* parallel bilayer MoSe2 on the sliding pathway with initial state AbA BcB and final state AbA CaC, with -1% biaxial strain applied, stacking notation starts at the bottom, capitals mark anions: LDA (remark: not checked against measurements) lattice constant (fixed at the lone layer's with this strain) 3.212 Å, change in the electrostatic potential step (vacuum above minus below) 128.7 mV, switchable 2D polarization (half the magnitude of the change in the vertical dipole per area) 0.570 pC/m, sliding barrier 19.25 meV per unit cell, sliding barrier per area 2.155 meV/Å², peak interlayer shear stress 594 MPa
* Si2N2O [Cmc21], O on N's site next to interstitial H, charge -1, spin 1/2, about C1 symmetry, nucleus: Si with 1 O at 1.76 Å, 3 N at 1.77 to 1.82 Å and 1 Si at 2.48 Å, with the most spin: PBEsol on HSE06 geometries (remark: this charge is never the stable one) net spin on the atom (in its Voronoi cell) 0.288 electrons
* CO2 adsorbed on CO-precovered Mo(110) with 7.1 CO per nm², simulation cell of 1.12 nm² in the surface plane: rev-vdW-DF2 (remark: this method missed its lab check on clean surfaces) adsorption energy (negative if bound) -1.01 eV, change in adsorption energy from the clean surface (positive if weaker) 0.54 eV
* free-standing (001) slab of polar orthorhombic (Pca21) ZrO2 with 6 cation layers, polar axis along c, 1×2 supercell, 1 O²⁻ transferred from the negative to the positive surface per 53 Å²: r2SCAN+rVV10 (remark: not checked against measurements; rough, as the bare film leaves this phase) energy change from the bare film (per pair of charges put on the faces, negative if favorable) 1.537 eV
* a-InGaZnO (In:Ga:Zn = 1:1:4) with one O atom replaced by N, charge state 0, bond lengths N–Zn 1.91 and 1.93 Å, N–In 2.13 Å: r²SCAN (remark: a learned potential made the glass) Bader charge of that N -1.12 e
* amorphous In-Ga-Zn oxide (In:Ga:Zn = 2:1:1), O atom (bonded to 2 In and 1 Ga; 2.76 Å from the defect) at an O vacancy holding two H (charge +2; as one H on metal and a hydroxyl; the missing O was bonded to 2 Ga and 1 Zn; nearest metals Ga at 1.8 Å, Ga at 1.9 Å, Zn at 2.1 Å, Ga at 2.5 Å and Ga at 3.7 Å): HSE06 on r2SCAN geometries (remark: such values missed their lab check; a learned potential made the glass) quadrupole coupling C_Q of ¹⁷O 5.80 MHz
* pristine Ru(0001), surface Ru atom (bonded to 9 Ru, and to O of the adsorbate; level with the adsorbate-free surface's top heavy atom; one of 2 alike) beside reacted Cr(CO)6 (split into C4CrO4 (on Ru) and 2 × CO (on Ru)), adsorbed at an areal density of 0.99/nm²: PBEsol ΔSCF on r2SCAN+rVV10 geometries (remark: its lab check passed, but had no case like this; other products may be lower) core-level Ru 3d5/2 binding energy (from the Fermi level, calibrated to one measured line) 279.81 eV, core-level Ru 3d5/2 binding-energy shift (relative to the substrate's own line) -0.18 eV
* the reaction CH3CH(CH3)NCH2* → CH3CH(CH3)NCH* + H* on Al/Ni-terminated NiAl(110): harmonic transition-state theory on r2SCAN+rVV10//rev-vdW-DF2 (remark: the same calculation in rev-vdW-DF2 missed its lab check on barriers) log10 of the forward rate constant in s⁻¹ (200 °C) 11.6, log10 of the forward rate constant in s⁻¹ (300 °C) 11.9, log10 of the forward rate constant in s⁻¹ (400 °C) 12.0, log10 of the backward rate constant in s⁻¹ (300 °C, per site at unit coverages) 7.3, log10 of the reaction probability per collision from the gas (300 °C) 0.0
* otherwise H-covered Si(001)-2×1, with one P atom just under the site, reaction Cl* + H* → HCl(g) (recombinative desorption) at neighbouring atoms of two dimers in one row (Si-Cl and Si-H), 2.36 nm² cell: rev-vdW-DF2//r2SCAN+rVV10 (remark: not checked against measurements) reaction energy (to the separated products) 2.00 eV, reaction energy (to the adsorbed products, before desorption) 1.83 eV, desorption energy of the gaseous product 0.18 eV
* amorphous SiO2 with 4.1 OH per nm², reaction O-[C4H12NSi]* + MoOCl4 → O-MoCl4(O[C4H12NSi])* at a full inhibitor layer of bis(dimethylamino)dimethylsilane (bound by SiMe2(NMe2)2 + H* → SiC4H12N* + C2H7N; 2.1 per nm²), less one molecule per cell,, 1.45 nm² cell: r2SCAN+rVV10 (remark: one patch of a glass that a learned potential made; the reference layer relaxed to a lower form; the slab has a lower form) reacting Si-O distance at the transition state (shorter of two) 1.85 Å, reacting Si-O distance at the transition state (longer of two) 2.03 Å, reacting Mo-O distance at the transition state 2.37 Å
* coherently strained In0.5Ga0.5P on GaAs(001), int. 1: TASK (remark: the alloy is an ordered stand-in; not checked against measurements) conduction band offset (CBM of In0.5Ga0.5P less that of GaAs) 0.23 eV
* amorphous In-Ga-Zn-O (In:Ga:Zn = 5:1:3), O atom (bonded to 3 In at 2.07 to 2.10 Å), quenched sample no. 2, free of defects: r2SCAN with semicore states (remark: such values missed their lab check; a learned potential made the glass) quadrupole coupling C_Q of ¹⁷O 3.62 MHz